Calculated properties

| Compound | Space group | Method | Remark | Result | experiment |
|---|---|---|---|---|---|
| TaAgCs2S4 | Fddd | r²SCAN+rVV10 | - | elongation of the equilibrium crystal shape 2.27; degree of flatness of the equilibrium particle shape 1.05; Wulff area ratio A_{hkl}/A_total for the dominant form 35 %; Wulff-averaged surface energy 0.25 J m-2; ΔEf (5 nm particle) -1.183 eV atom⁻¹; particle sphericity from the Wulff construction 0.83 | - |
| BiLaO3 | C2/c | r²SCAN+rVV10 | with most of the surface rearranged | elongation of the equilibrium crystal shape 1.08; degree of flatness of the equilibrium particle shape 1.04; Wulff area ratio A_{hkl}/A_total for the dominant form 49 %; Wulff-averaged surface energy 0.707 J m-2; ΔEf (5 nm particle) -2.375 eV atom⁻¹; particle sphericity from the Wulff construction 0.91 | - |
| V2NbC | Cmcm | r2SCAN meta-GGA | - | elongation of the equilibrium crystal shape 1.01; degree of flatness of the equilibrium particle shape 1.11; Wulff area ratio A_{hkl}/A_total for the dominant form 18 %; Wulff-averaged surface energy 3.03 J m-2; ΔEf (5 nm particle) -0.144 eV atom⁻¹; particle sphericity from the Wulff construction 0.97 | - |
| In4Ba9 | I4/m | r²SCAN+rVV10 | - | elongation of the equilibrium crystal shape 1.01; degree of flatness of the equilibrium particle shape 1; Wulff-averaged surface energy 0.52 J m-2; ΔEf (5 nm particle) -0.227 eV atom⁻¹; particle sphericity from the Wulff construction 0.97 | - |
| Mg12Ca | I4/mmm | r²SCAN+rVV10 | - | elongation of the equilibrium crystal shape 1; degree of flatness of the equilibrium particle shape 1.045; Wulff area ratio A_{hkl}/A_total for the dominant form 24 %; Wulff-averaged surface energy 0.83 J m-2; ΔEf (5 nm particle) 0.138 eV atom⁻¹; particle sphericity from the Wulff construction 0.98 | - |
| GaZr3C2 | P63/mmc | r2SCAN meta-GGA | - | elongation of the equilibrium crystal shape 1.15; degree of flatness of the equilibrium particle shape 1; Wulff area ratio A_{hkl}/A_total for the dominant form 51 %; Wulff-averaged surface energy 2.04 J m-2; ΔEf (5 nm particle) -0.657 eV atom⁻¹; particle sphericity from the Wulff construction 0.93 | - |
| Cs3NaO8 | I-42m | r²SCAN+rVV10 | with most of the surface rearranged | elongation of the equilibrium crystal shape 1; contribution of {001} to the surface area of the equilibrium crystal shape (ECS) 0.0 % | - |
| ZrTi2Co | Cmcm | r2SCAN meta-GGA | - | elongation of the equilibrium crystal shape 1.01; degree of flatness of the equilibrium particle shape 1; Wulff area ratio A_{hkl}/A_total for the dominant form 15 %; Wulff-averaged surface energy 2.106 J m-2; ΔEf (5 nm particle) 0.113 eV atom⁻¹; particle sphericity from the Wulff construction 0.97 | - |
| monoclinic aluminum niobate | - | r2SCAN meta-GGA | - | elongation of the equilibrium crystal shape 1.05; degree of flatness of the equilibrium particle shape 1.061; Wulff area ratio A_{hkl}/A_total for the dominant form 29 %; Wulff-averaged surface energy 0.95 J m-2; ΔEf (5 nm particle) -2.994 eV atom⁻¹; particle sphericity from the Wulff construction 0.87 | - |
| Ca2InN | Cmcm | r2SCAN meta-GGA | - | elongation of the equilibrium crystal shape 1.05; degree of flatness of the equilibrium particle shape 1; Wulff area ratio A_{hkl}/A_total for the dominant form 53 %; Wulff-averaged surface energy 0.70 J m-2; ΔEf (5 nm particle) -0.706 eV atom⁻¹; particle sphericity from the Wulff construction 0.87 | - |
| Pr2KTe3 | P-3m1 | r²SCAN+rVV10 | - | elongation of the equilibrium crystal shape 1; degree of flatness of the equilibrium particle shape 1.14; Wulff area ratio A_{hkl}/A_total for the dominant form 76 %; Wulff-averaged surface energy 0.46 J m-2; ΔEf (5 nm particle) -1.538 eV atom⁻¹; particle sphericity from the Wulff construction 0.85 | - |
| FeSc6Sb2 | P-62m | r2SCAN meta-GGA | - | elongation of the equilibrium crystal shape 1.21; degree of flatness of the equilibrium particle shape 1; Wulff area ratio A_{hkl}/A_total for the dominant form 29 %; Wulff-averaged surface energy 1.162 J m-2; ΔEf (5 nm particle) -0.407 eV atom⁻¹; particle sphericity from the Wulff construction 0.96 | - |
| magnesium aluminate | P21/c | r2SCAN meta-GGA | - | elongation of the equilibrium crystal shape 1.085; degree of flatness of the equilibrium particle shape 1.54; Wulff area ratio A_{hkl}/A_total for the dominant form 37 %; Wulff-averaged surface energy 1.28 J m-2; ΔEf (5 nm particle) -2.998 eV atom⁻¹; particle sphericity from the Wulff construction 0.88 | MgAl2O4 (spinel, Fd-3m): mean surface energy = 1.8 J/m² (surface enthalpy, average over faces, derived indirectly, oxide melt solution calorimetry) |
| SnCu4Mn | F-43m | r2SCAN meta-GGA | - | elongation of the equilibrium crystal shape 1; degree of flatness of the equilibrium particle shape 1; Wulff-averaged surface energy 1.421 J m-2; ΔEf (5 nm particle) 0.112 eV atom⁻¹; particle sphericity from the Wulff construction 0.98 | - |
| RuCeAsN | P4/nmm | r2SCAN meta-GGA | - | elongation of the equilibrium crystal shape 1; degree of flatness of the equilibrium particle shape 1.57; Wulff area ratio A_{hkl}/A_total for the dominant form 31 %; Wulff-averaged surface energy 1.34 J m-2; ΔEf (5 nm particle) -0.984 eV atom⁻¹; particle sphericity from the Wulff construction 0.92 | - |
| VBa2O4 | P21/c | r2SCAN meta-GGA | - | elongation of the equilibrium crystal shape 1.14; degree of flatness of the equilibrium particle shape 1.06; Wulff area ratio A_{hkl}/A_total for the dominant form 28 %; Wulff-averaged surface energy 0.65 J m-2; ΔEf (5 nm particle) -2.901 eV atom⁻¹; particle sphericity from the Wulff construction 0.937 | - |
| Ga2Mn6N | P4/mmm | r2SCAN meta-GGA | - | elongation of the equilibrium crystal shape 1; degree of flatness of the equilibrium particle shape 1.052; Wulff area ratio A_{hkl}/A_total for the dominant form 43 %; Wulff-averaged surface energy 1.34 J m-2; ΔEf (5 nm particle) -0.140 eV atom⁻¹; particle sphericity from the Wulff construction 0.92 | - |
| MoCrBa2O6 | Fm-3m | r2SCAN meta-GGA | - | elongation of the equilibrium crystal shape 1; degree of flatness of the equilibrium particle shape 1; Wulff-averaged surface energy 1.239 J m-2; ΔEf (5 nm particle) -2.615 eV atom⁻¹; particle sphericity from the Wulff construction 0.98 | - |
| Ti6CSe2 | C2/m | r2SCAN meta-GGA | - | elongation of the equilibrium crystal shape 1.17; degree of flatness of the equilibrium particle shape 1.398; Wulff area ratio A_{hkl}/A_total for the dominant form 30 %; Wulff-averaged surface energy 1.53 J m-2; ΔEf (5 nm particle) -0.677 eV atom⁻¹; particle sphericity from the Wulff construction 0.90 | - |
| Cu2K3Br6 | I4/mmm | r2SCAN meta-GGA | - | elongation of the equilibrium crystal shape 1; degree of flatness of the equilibrium particle shape 1.13; particle sphericity from the Wulff construction 0.93; contribution of {001} to the surface area of the equilibrium crystal shape (ECS) 26.3 % | - |
| Sn2Ba3As4 | P21/c | r²SCAN+rVV10 | - | elongation of the equilibrium crystal shape 1.07; degree of flatness of the equilibrium particle shape 1.12; Wulff area ratio A_{hkl}/A_total for the dominant form 30 %; Wulff-averaged surface energy 0.62 J m-2; ΔEf (5 nm particle) -0.853 eV atom⁻¹; particle sphericity from the Wulff construction 0.90 | - |
| BiPr2N | P4/nmm | r2SCAN meta-GGA | - | elongation of the equilibrium crystal shape 1; degree of flatness of the equilibrium particle shape 2.1; Wulff area ratio A_{hkl}/A_total for the dominant form 52 %; Wulff-averaged surface energy 0.52 J m-2; ΔEf (5 nm particle) -1.219 eV atom⁻¹; particle sphericity from the Wulff construction 0.77 | - |
| In4SrLi | Immm | r²SCAN+rVV10 | with most of the surface rearranged | elongation of the equilibrium crystal shape 1; degree of flatness of the equilibrium particle shape 1.007; Wulff area ratio A_{hkl}/A_total for the dominant form 28 %; Wulff-averaged surface energy 0.76 J m-2; ΔEf (5 nm particle) -0.266 eV atom⁻¹; particle sphericity from the Wulff construction 0.96 | - |
| Fe3Zr | P63/mmc | r2SCAN meta-GGA | - | elongation of the equilibrium crystal shape 1; degree of flatness of the equilibrium particle shape 1; Wulff area ratio A_{hkl}/A_total for the dominant form 26 %; Wulff-averaged surface energy 2.351 J m-2; ΔEf (5 nm particle) 0.125 eV atom⁻¹; particle sphericity from the Wulff construction 0.98 | - |